At the DFT (r2SCAN) level, a neutral Ge vacancy (site 3 of 5) in Sn5Ge5Si6 (P3m1) (48-atom cell) shows a mean outward relaxation of the nearest neighbours around the defect of -0.529 Å and a maximum change in position of a host atom of 2.057 Å.
At the DFT (PBEsol) level, a neutral chlorine-site vacancy in cesium uranyl tetrachloride (Cs₂UO₂Cl₄) (#12) (36 atoms per supercell) shows a mean outward relaxation of the nearest neighbours around the defect of 0.214 Å and a maximum change in position of a host atom of 0.412 Å.
According to DFT (r2SCAN), a neutral Al-on-As antisite in Ti6AlAs2 (P31m) (27-atom cell) has a mean outward relaxation of the nearest neighbours around the defect of 0.023 Å and a maximum change in position of a host atom of 0.037 Å.
According to DFT (r2SCAN), neutral antisite manganese on the molybdenum sublattice in MoMn₂Al (#225) (32 atoms per supercell) (remark: doubtful) has a mean outward relaxation of the nearest neighbours around the defect of -0.035 Å and a maximum change in position of a host atom of 0.035 Å.
At the DFT (r2SCAN) level, neutral antisite molybdenum on the platinum sublattice (next to 4 Mg and 8 Pt) in MgMoPt₆ (#123) (32 atoms per supercell) shows a mean outward relaxation of the nearest neighbours around the defect of -0.003 Å and a maximum change in position of a host atom of 0.100 Å.
At the DFT (r2SCAN) level, a neutral niobium-site vacancy in ordered Ta₀.₅Nb₀.₅Al (#123) (32 atoms per supercell) shows a mean outward relaxation of the nearest neighbours around the defect of -0.034 Å and a maximum change in position of a host atom of 0.046 Å.
At the DFT (r2SCAN) level, neutral antisite aluminum on the gallium sublattice (site 3 of 4) in ordered CaGa₂.₅Al₁.₅ (#115) (30 atoms per supercell) shows a mean outward relaxation of the nearest neighbours around the defect of 0.021 Å and a maximum change in position of a host atom of 0.059 Å.
According to DFT (r2SCAN), a neutral selenium-site vacancy (site 5 of 6) in CdHg₂Zn₃Se₆ (#25) (24 atoms per supercell) has a mean outward relaxation of the nearest neighbours around the defect of -0.186 Å and a maximum change in position of a host atom of 1.796 Å.
According to DFT (r2SCAN), a neutral nickel-site vacancy (next to 4 Co and 8 Ni) in Co₃Pd₂Ni₅ (#8) (30 atoms per supercell) has a mean outward relaxation of the nearest neighbours around the defect of -0.029 Å and a maximum change in position of a host atom of 0.062 Å.
According to DFT (PBEsol), a neutral O vacancy (6-fold site) in Na4NpO5 (I4/m) (30-atom cell) has a mean outward relaxation of the nearest neighbours around the defect of 0.066 Å and a maximum change in position of a host atom of 0.149 Å.
According to DFT (r2SCAN), neutral antisite nickel on the copper sublattice (site 2 of 2) in Sc₄NiCu₃ (#123) (32 atoms per supercell) has a mean outward relaxation of the nearest neighbours around the defect of -0.034 Å and a maximum change in position of a host atom of 0.038 Å.
At the DFT (r2SCAN) level, a neutral Sn vacancy in Y4SnPTe2 (P2/m) (32-atom cell) shows a mean outward relaxation of the nearest neighbours around the defect of -0.028 Å and a maximum change in position of a host atom of 0.063 Å.